Calculated properties

PBEsol gives the neutral point defect V_{Al} in hexagonal titanium monoaluminide [P-6m2] (36 atoms per supercell) a near-Fermi-level density of states (DOS, window half-width ≈ 0.4 eV) of 1.099 states/eV per atom.
LDA gives rhombohedral RuCuAl4 [R-3m] a near-Fermi-level density of states (DOS, window half-width ≈ 0.4 eV) of 0.389 states/eV per atom.
PBE+D3 gives Ga5AsSb4 [R3m] (remark: doubtful) a near-Fermi-level density of states (DOS, window half-width ≈ 0.4 eV) of 0.051 states/eV per atom.
PBEsol predicts that a (1 0 0)-oriented orthorhombic PdNiGe2 surface [Pmn2_1] (5.3 Å thick layer) has a near-Fermi-level density of states (DOS, window half-width ≈ 0.4 eV) of 0.478 states/eV per atom.
PBE gives the neutral point defect Ga_{i} in rhombohedral Ga2Al5 [R-3m] (28 atoms per supercell) a near-Fermi-level density of states (DOS, window half-width ≈ 0.4 eV) of 0.364 states/eV per atom.
PBEsol gives monoclinic In3GaSb2N2 [Pm] a near-Fermi-level density of states (DOS, window half-width ≈ 0.4 eV) of 0.173 states/eV per atom and an energy relative to the composition-weighted average of In3GaN4 and In3GaSb4 in their Pm forms of 182.5 meV atom⁻¹.
PBE predicts that the point defect O_{N} (next to 2 Hf and 4 Zr) in monoclinic ordered Hf0.5Zr0.5N [C2/m] (x_O = 12.5%) has a near-Fermi-level density of states (DOS, window half-width ≈ 0.4 eV) of 0.316 states/eV per atom.
PW91 gives the point defect C_{N} in WC-type niobium(III) nitride ((0001)-oriented, in-plane biaxial strain of -0.5%, 1 of 27 sites doped) a near-Fermi-level density of states (DOS, window half-width ≈ 0.4 eV) of 0.166 states/eV per atom.
GFN1-xTB (tight binding) gives tetragonal germanium [I4_1/amd] (+0.5% biaxial strain in the (001) plane) a near-Fermi-level density of states (DOS, window half-width ≈ 0.4 eV) of 0.061 states/eV per atom.
r²SCAN+rVV10 predicts that Mn substituting for Mo in WMoPt2 [Pmm2] (1 in 8) has a near-Fermi-level density of states (DOS, window half-width ≈ 0.4 eV) of 0.568 states/eV per atom, a spin polarization P close to the Fermi level of 2.61 %, a total magnetization of the cell of 3.438 μ_B and a largest local magnetic moment (spin contribution) of 3.805 μ_B.
PBEsol gives the neutral point defect V_{Ta} (3-fold site) in epsilon-tantalum(III) nitride [P-62m] (36 atoms per supercell) a near-Fermi-level density of states (DOS, window half-width ≈ 0.4 eV) of 0.205 states/eV per atom.
PBEsol predicts that a neutral Ag vacancy in AgCd [Pm-3m] (32-atom cell) has a near-Fermi-level density of states (DOS, window half-width ≈ 0.4 eV) of 0.282 states/eV per atom.
rSCAN gives the point defect In_{Ge} in rhombohedral Cd3GeS4 [R3m] (substituted fraction x = 1/4) a near-Fermi-level density of states (DOS, window half-width ≈ 0.4 eV) of 0.080 states/eV per atom.
PBEsol predicts that the point defect Pd_{Co} (site 3 of 4) in tetragonal Fe3Co4 [I4mm] (x_Pd = 25%) (remark: doubtful) has a near-Fermi-level density of states (DOS, window half-width ≈ 0.4 eV) of 1.002 states/eV per atom, a spin polarization P close to the Fermi level of -61.59 % and a total magnetization of the cell of 13.58 μ_B.
PBEsol gives the neutral point defect V_{Al} (site 3 of 3) in D023 zirconium trialuminide (40 atoms per supercell) a near-Fermi-level density of states (DOS, window half-width ≈ 0.4 eV) of 0.303 states/eV per atom.
GFN1-xTB (tight binding) gives the neutral point defect Mo_{Nb} in hexagonal NbMoS4 [P-6m2] (24 atoms per supercell) a near-Fermi-level density of states (DOS, window half-width ≈ 0.4 eV) of 0.389 states/eV per atom.
LDA gives Heusler LiPd2Ge a near-Fermi-level density of states (DOS, window half-width ≈ 0.4 eV) of 0.469 states/eV per atom.
r²SCAN+D3(BJ)-ATM predicts that tetragonal lanthanum monotelluride [I4/mmm] has a near-Fermi-level density of states (DOS, window half-width ≈ 0.4 eV) of 0.645 states/eV per atom.
PBEsol predicts that Zr substituting for Hf (site 2 of 2) in Hf4TiN5 [I4/mmm] (1 in 20) has a near-Fermi-level density of states (DOS, window half-width ≈ 0.4 eV) of 0.338 states/eV per atom.
PBEsol gives monoclinic GeCSi10 [Cm] a near-Fermi-level density of states (DOS, window half-width ≈ 0.4 eV) of 0.082 states/eV per atom and an energy relative to the composition-weighted average of GeSi5 and CSi5 in their P-1 forms of 14.11 meV atom⁻¹.
PBEsol predicts that fcc copper has a near-Fermi-level density of states (DOS, window half-width ≈ 0.4 eV) of 0.340 states/eV per atom.
PBEsol predicts that Zr3CN [R3c] has a near-Fermi-level density of states (DOS, window half-width ≈ 0.4 eV) of 0.610 states/eV per atom.
LAK gives the point defect Sn_{Sb} in tetragonal dicopper antimonide [P4/nmm] (x_Sn = 25%) a near-Fermi-level density of states (DOS, window half-width ≈ 0.4 eV) of 0.290 states/eV per atom.
PBE predicts that the neutral point defect V_{N} (next to 2 Sn and 4 Ti) in monoclinic Ti5SnN6 [C2/m] (24 atoms per supercell) has a near-Fermi-level density of states (DOS, window half-width ≈ 0.4 eV) of 0.469 states/eV per atom.